Simulation summary

At the r2SCAN level, Tc2Os6IrC [P3m1] shows a ρ_calc of 19.39 g cm⁻³, an energy relative to competing phases of 73 meV atom⁻¹, a crystal binding energy relative to isolated atoms of 7.62 eV atom⁻¹ and a density of states at the Fermi level of 0.59 per eV per atom.
According to r2SCAN, lead bismuth selenide (PbBiSe2) [R-3m] has a ρ_calc of 8.30 g cm⁻³, a crystal binding energy relative to isolated atoms of 2.91 eV atom⁻¹ and a density of states at the Fermi level of 0.462 per eV per atom. Experiment gives PbBiSe2 (tetragonal) a density of 8.9 g/cm³ (calculated from X-ray cell).
According to r2SCAN, rhenium beryllium aluminum silicide (Re3BeAlSi4) [Cm] has a ρ_calc of 10.29 g cm⁻³ and a crystal binding energy relative to isolated atoms of 5.86 eV atom⁻¹.
According to r2SCAN, Ca2ScAsO6 [P21/c] has a ρ_calc of 4.39 g cm⁻³ and a crystal binding energy relative to isolated atoms of 5.69 eV atom⁻¹.
According to rev-vdW-DF2, AuBrCl2 [C2/m] has a ρ_calc of 5.09 g cm⁻³.
According to r2SCAN, Ag3AsBr6 [R-3] has a ρ_calc of 5.35 g cm⁻³, an energy relative to competing phases of 38 meV atom⁻¹ and a crystal binding energy relative to isolated atoms of 2.38 eV atom⁻¹.
According to r²SCAN+rVV10, lithium lutetium telluride (LiLuTe2) [P3m1] has a ρ_calc of 6.09 g cm⁻³, an energy relative to competing phases of 37 meV atom⁻¹ and a crystal binding energy relative to isolated atoms of 4.22 eV atom⁻¹.
According to r²SCAN+rVV10, platinum hydride (Pt2H) [Cm] (NM calculation) has a ρ_calc of 18.16 g cm⁻³, a crystal binding energy relative to isolated atoms of 4.80 eV atom⁻¹ and a density of states at the Fermi level of 0.633 per eV per atom.